Ra2LaCu2TaO8 [P4/mmm]
functional: HSE06 hybrid DFT
max abs(m) in Cu atomic spheres: 0.68 Bohr magnetons

FeMoSbO6 [P42nm]
functional: HSE06 hybrid DFT
max abs(m) in Fe atomic spheres: 3.41 Bohr magnetons
max abs(m) in Mo atomic spheres: 0.53 Bohr magnetons

NaTl2WF6 [C2/m]
functional: HSE06 hybrid DFT
max abs(m) in W atomic spheres: 1.48 Bohr magnetons

Y5S4 [R-3m]
functional: HSE06 hybrid DFT
max abs(m) in Y atomic spheres: 0.12 Bohr magnetons